Simulation summary

Compound; System; Functional; Remark; Gallium-71 quadrupolar coupling C_Q [MHz]
InGaZnO4 in the amorphous phase; "Ga atom (bonded to 4 O; 2.36 Å from the defect) at an O vacancy (charge +2; the missing O was bonded to 3 In and 1 Ga; nearest metals In at 2.2 Å, Ga at 2.4 Å, In at 2.4 Å, In at 2.6 Å and Ga at 3.4 Å)"; HSE06 on r²SCAN geometries; "such values missed their lab check; a learned potential made the glass"; -22.5